Calculated properties

Within HSE, NiGeO3 in R-3 (R-3 chemical order, 62% hetero-pairs) (remark: not the ground state) is found to have a magnetization M of 0.4 μB per atom.

Within LDA (VWN), WRuCo4 in F-43m is found to have a magnetization M of 0.4 μB per atom.

Within GGA-PBEsol, MnFePd2Ni4 in Pmm2 is found to have a magnetization M of 1.2 μB per atom.

Within r²SCAN, MnCr6Al6 in Immm (in the unit cell of MnCr6Ga6) (remark: doubtful) is found to have a magnetization M of 0.3 μB per atom.

Co5Pd in P-3m1 (on the lattice of Ir5Pd) was studied in WC, where its magnetization M equals 1.6 μB per atom.

WRhCoCu in F-43m was studied in SCAN, where its magnetization M equals 0.3 μB per atom.

Within r²SCAN, FeRu5Sn6 in C2/m is found to have a magnetization M of 0.5 μB per atom.

Within r²SCAN, KRbU2O6 in Fm-3m is found to have a magnetization M of 0.2 μB per atom.

Within HSE, Co6Cu3AlIn2 in C2/m is found to have a magnetization M of 0.8 μB per atom.

Co2CrGaO6 in R3 (+1.6% biaxial strain in the (0001) plane) was studied in HSE03, where its magnetization M equals 0.3 μB per atom.

V2CoNiSi2 in P-4m2 (+0.5% biaxial strain in the (001) plane) was studied in mBEEF (remark: doubtful), where its magnetization M equals 0.2 μB per atom.

Within DFT-LDA, Hf3VS8 in R-3m (remark: doubtful) is found to have a magnetization M of 0.1 μB per atom.

Within SOGGA, FeRu7 in Fm-3m is found to have a magnetization M of 0.2 μB per atom.

Within r²SCAN, CaGd3Se4 in Cmmm (remark: not the ground state) is found to have a magnetization M of 2.7 μB per atom.

FeCo6Ga3 in P21/m (-3% uniaxial strain along [100]) was studied in GGA-PBEsol, where its magnetization M equals 0.9 μB per atom.

Y3Fe2B2N3 in I4/mmm (alternating spin-up and spin-down (101) planes) was studied in MS1, where its magnetization M equals 0.0 μB per atom.